The reaction S(g) → S(surface) on initially bare Mo(110), after adsorbing 7.2 S per nm² (0.84 nm² cell) was studied in RPBE//r²SCAN+rVV10 (remark: r2SCAN+rVV10 missed its lab check), where its coverage-averaged reaction energy, 0 → this coverage equals -5.46 eV.

Within HSE06 (relaxed in HSE06), N on O's site in amorphous InGaZnO4 (cooled at 270 K/ps) (at an O site originally bonded to Ga at 1.83 Å, Ga at 1.99 Å, In at 2.21 Å, In at 2.45 Å) (remark: a learned potential made the glass; not checked against measurements, and a related check on crystals missed; the RPA puts such levels lower in energy; one site in one model; may include the glass's own relaxation) is found to have a (+1/-1) CTL below the CBM of 1.10 eV.

Within r²SCAN-D4//ωB97X-D3(BJ), cleavage of the TeBr2–Br bond in gas-phase TeBr3 (remark: not checked against measurements) is found to have a bond dissociation energy at 0 K of 1.47 eV.

The reaction GeH4(g) + Cl* → H* + GeH3Cl(g) (exchange with a surface group; the two bonds swap partners) at a surface Si atom on Cl-terminated Si(001)-(2×1) under −1.5% in-plane strain (2.29 nm² slab cell) was studied in transition-state theory on ωB97M-V//r²SCAN+rVV10 (remark: not checked against measurements), where its log10 of the reaction rate per free site in s⁻¹ from the gas at 1 Torr and 400 °C equals -9.4, its log10 of the reaction rate per free site in s⁻¹ from the gas at 1 Torr and 600 °C equals -6.5, its log10 of the reaction rate per free site in s⁻¹ from the gas at 1 Torr and 800 °C equals -4.6 and its log10 of the reaction rate per free site in s⁻¹ from the gas at 1 Torr and 1000 °C equals -3.3.

Within ωB97M-V//r²SCAN+rVV10, Cl2 adsorbed on dried amorphous SiO2, with strained, exposed Si and 1.4 free OH per nm² (coverage 0.69 per nm², intact) (remark: the same calculation in r2SCAN+rVV10 missed its lab check; one small patch, and a learned potential made the glass; the surface is metastable, as it has a lower form) is found to have an adsorption energy, negative when adsorption is favourable of -0.35 eV.

Si_C in 4H-silicon carbide (quasi-cubic C site, spin moment 1 μB in charge state +1 and 0 μB in charge state 0) was studied in DD-r²SCAN + one-dimensional multiphonon theory with HSE06 coupling (remark: from an extrapolated curve; near or past the s-wave limit, so it only shows fast capture; such values missed their lab check badly, and real capture can be far faster), where its direct multiphonon hole capture cross-section at room temperature, charge state 0 equals 3.2e-14 cm².

Within r²SCAN + Boltzmann transport with a constant relaxation time, Rh6Sn4B [P6_3/mmc, no. 194] (after r2SCAN structural relaxation) (remark: this method missed its lab check on Hall coefficients for a constant mean free path; a component's sign depends on the scattering that is assumed; so anisotropic that a polycrystal's value can lie far from the mean) is found to have an initial slope dρ_H/dB of the ordinary Hall resistivity for B ∥ a at 295 K (negative if electron-like) of 10.3 ×10⁻¹⁰ m³/C, a 295 K low-field ordinary Hall coefficient (B along c, electrons negative, holes positive) of -6.41 ×10⁻¹⁰ m³/C and an ordinary RH at 295 K (low-field limit, directional average, negative if electron-like) of 4.72 ×10⁻¹⁰ m³/C.

A Zn atom (bonded to 4 O; 2.97 Å from the defect) at interstitial H (charge +1; as a hydroxyl; nearest metals Zn at 2.4 Å, Zn at 2.6 Å, Zn at 2.6 Å, Zn at 3.0 Å and Ga at 3.0 Å) in amorphous Ga-Zn oxide (Ga:Zn = 1:5) was studied in HSE06 on r²SCAN geometries (remark: such values missed their lab check; a learned potential made the glass; the sign means little, as η is near 1), where its C_Q(⁶⁷Zn) equals 19.6 MHz.

Within HSE06-D3(BJ)//r²SCAN+rVV10, the etch step SOCl2(g) → Cl (on 1 Hf) + SOCl (on 2 Hf and 1 O) (SOCl2 breaking its S-Cl bond) on clean m-HfO2(-111) (lateral cell area of 1.31 nm²) (remark: not checked against measurements) is found to have a ΔE from the separated reactants to the product of -3.05 eV.

Within ωB97M-V//ωB97X-D3(BJ), the gas-phase dissociation AgCp → Ag + Cp (remark: not checked against measurements) is found to have a bond dissociation energy at 0 K of 1.56 eV.

the wet-etch step in which aqueous OH⁻ breaks the Ge-Si bond of the SiGe cluster model Ge(SiH3)F2-SiH3 (1 M etchant, 3 more waters treated explicitly, associative channel) was studied in ωB97M-V/SMD//B3LYP-D4 (remark: this method missed its lab check; no saddle was found, so a constrained structure stands in for it), where its first transition-state free energy referenced to the reactants at infinite separation (germanium–oxygen bond formation, 25 °C) equals 28.1 kJ mol⁻¹.

Within harmonic transition-state theory on RPBE//rev-vdW-DF2, CH3* → CH2* + H* on CH3-precovered Rh(111) (6.0 CH3/nm²) (simulation cell of 1.01 nm² in the surface plane) (remark: the search may have missed a lower arrangement of the layer) is found to have a log₁₀ of the forward rate constant kf (s⁻¹) at 200 °C of 11.2, a log₁₀ of the forward rate constant kf (s⁻¹) at 300 °C of 11.5, a log₁₀ of the forward rate constant kf (s⁻¹) at 400 °C of 11.7 and a log10 of the reverse rate coefficient in s⁻¹ per surface site at 300 °C, for unit coverages of the reacting species of 8.3.